DFT results

## InTiF5 [Immm]
r2SCAN+U results
max. EO coefficient r_ij: 0.00 pm/V
maximum electro-optic figure of merit n³r: 0.00 pm/V
maximum n³r/ε with ε along the applied field: 0.00 pm/V

## copper(I) sulfide [P4_32_12, #96]
r2SCAN results
max. EO coefficient r_ij: 0.34 pm/V
maximum electro-optic figure of merit n³r: 13.6 pm/V
maximum n³r/ε with ε along the applied field: 1.02 pm/V

## GaPSe2S2 [P222, #16]
r2SCAN and r2SCAN+rVV10 results
max. EO coefficient r_ij: 1.88 pm/V
maximum electro-optic figure of merit n³r: 18.5 pm/V
maximum n³r/ε with ε along the applied field: 2.74 pm/V

## Fe2SeS3 [Pm]
r2SCAN results
max. EO coefficient r_ij: 0.82 pm/V
maximum electro-optic figure of merit n³r: 58.0 pm/V
maximum n³r/ε with ε along the applied field: 2.63 pm/V

## Pr3Si2O7Cl3 [P2_1, #4]
r2SCAN results
max. EO coefficient r_ij: 1.56 pm/V
maximum electro-optic figure of merit n³r: 10.4 pm/V
maximum n³r/ε with ε along the applied field: 0.89 pm/V

## Zn3Ti2O7 [Cmc21]
r2SCAN results
max. EO coefficient r_ij: 38.5 pm/V
maximum electro-optic figure of merit n³r: 539 pm/V
maximum n³r/ε with ε along the applied field: 8.37 pm/V

## Zn2In2O5 [P63/mmc]
r2SCAN results
max. EO coefficient r_ij: 0.00 pm/V
maximum electro-optic figure of merit n³r: 0.00 pm/V
maximum n³r/ε with ε along the applied field: 0.00 pm/V

## Ga2ZnTe3S [P1, #1]
r2SCAN and r2SCAN+rVV10 results
max. EO coefficient r_ij: 6.35 pm/V
maximum electro-optic figure of merit n³r: 155 pm/V
maximum n³r/ε with ε along the applied field: 13.8 pm/V

## Pb3Zn3WO14P2 [P321, #150]
r2SCAN results
max. EO coefficient r_ij: 6.22 pm/V
maximum electro-optic figure of merit n³r: 51.2 pm/V
maximum n³r/ε with ε along the applied field: 2.17 pm/V

## AuAgF6 [P312, #149]
r2SCAN results
max. EO coefficient r_ij: 30.5 pm/V
maximum electro-optic figure of merit n³r: 703 pm/V
maximum n³r/ε with ε along the applied field: 67.5 pm/V

## In2ZnTe2S2 [P1, #1]
r2SCAN and r2SCAN+rVV10 results
max. EO coefficient r_ij: 6.73 pm/V
maximum electro-optic figure of merit n³r: 142 pm/V
maximum n³r/ε with ε along the applied field: 13.2 pm/V

## ZnAlON [Pmc21]
r2SCAN results
max. EO coefficient r_ij: 2.19 pm/V
maximum electro-optic figure of merit n³r: 19.6 pm/V
maximum n³r/ε with ε along the applied field: 2.25 pm/V

## ScSbO3 [R3m]
r2SCAN results
max. EO coefficient r_ij: 6.11 pm/V
maximum electro-optic figure of merit n³r: 49.5 pm/V
maximum n³r/ε with ε along the applied field: 5.73 pm/V

## WMo2Te6 [P3m1]
r2SCAN and r2SCAN+rVV10 results
max. EO coefficient r_ij: 0.36 pm/V
maximum electro-optic figure of merit n³r: 8.76 pm/V
maximum n³r/ε with ε along the applied field: 0.93 pm/V

## Al2Ag2TeS3 [C2, #5]
r2SCAN results
max. EO coefficient r_ij: 3.57 pm/V
maximum electro-optic figure of merit n³r: 51.8 pm/V
maximum n³r/ε with ε along the applied field: 6.02 pm/V

## indium(III) telluride [I4_1md, #109]
r2SCAN and r2SCAN+rVV10 results
max. EO coefficient r_ij: 2.44 pm/V
maximum electro-optic figure of merit n³r: 37.9 pm/V
maximum n³r/ε with ε along the applied field: 4.66 pm/V